Calculated properties

[DFT-PBEsol] orthorhombic IrO₄Ru in Cmmm, nitrogen atom occupying an oxygen lattice site (next to 2 Ir and 1 Ru), -1.5% biaxial strain in the (100) plane ({110} in the parent tetragonal cell), 1/16 doping: substitution energy = 1.9 eV
[SevenNet-0 (machine-learned potential)] ScZnAlO4 in R3m, Hg substituting for Al, 1 in 4: substitution energy = 8.1 eV
[DFT-PBE] lautite (AsCuS), phosphorus atom occupying a sulfur lattice site, 1 of 8 replaced: substitution energy = 0.6 eV
[DFT-PBEsol] rhombohedral Ge₃N₈Zr₃ in R3, oxygen atom occupying a nitrogen lattice site (next to 3 Ge), 1 of 16 replaced (remark: doubtful: it includes the strain energy of another functional's geometry): substitution energy = -1.4 eV
[DFT-PBE] monoclinic ordered In₀.₆Al₀.₄P in Cm, antimony atom occupying a phosphorus lattice site (site 4 of 5), 1 of 15 replaced: substitution energy = 1.1 eV
[DFT (LDA)] trigonal ordered WS₀.₅Te₁.₅ in P3m1, iodine atom occupying a sulfur lattice site, 1 of 4 replaced (remark: doubtful: it includes the strain energy of another functional's geometry): substitution energy = 1.5 eV
[WC] Ga5AlP6 in C222, C substituting for P (next to 4 Ga), 1 in 12 (remark: doubtful: it includes the strain energy of another functional's geometry): substitution energy = 2.9 eV
[PET-OMat-S+D3(BJ) (machine-learned potential)] MgCdSn2O6 in R3, Al substituting for Cd, 1 in 4: substitution energy = -2.9 eV
[PET-MAD-S 1.6 (machine-learned potential)] hexagonal S₄TaW in P6̄m2, iodine atom occupying a sulfur lattice site (next to 3 Ta), 1 of 16 replaced (remark: doubtful: it includes the strain energy of another functional's geometry): substitution energy = 0.9 eV
[MACE-MPA-0 (machine-learned potential)] zinc-blende beryllium selenide, phosphorus atom occupying a selenium lattice site, 1 of 27 replaced: substitution energy = 1.3 eV
[DFT-PBEsol] Sn5SiC6 in P31m, P substituting for C (site 3 of 3), 1 in 18: substitution energy = 0.9 eV
[PET-MAD-S 1.6 (machine-learned potential)] PtNiCuAl3 in R3m, Zn substituting for Al (next to 3 Al, 3 Cu, 3 Ni and 1 Pt), 1 in 12: substitution energy = 0.7 eV
[DFT (LDA)] cubic trimagnesium diphosphide, germanium atom occupying a phosphorus lattice site (site 1 of 2), 1 of 16 replaced (remark: doubtful): substitution energy = 2.4 eV
[DFT-PBE] β-YDS, titanium atom occupying an yttrium lattice site, 1 of 8 replaced: substitution energy = 3.0 eV
[PET-OMAD-S (machine-learned potential)] tantalum disulphide, niobium atom occupying a tantalum lattice site in a sheet, in-plane εxx = εyy = +4%, 1/12 substitution: substitution energy = -0.1 eV
[DFT (r2SCAN)] orthorhombic ordered W₀.₅Mo₀.₅C in Pmm2, nitrogen atom occupying a carbon lattice site (next to 2 Mo and 4 W), 1 of 16 replaced (remark: doubtful: it includes the strain energy of another functional's geometry): substitution energy = -1.3 eV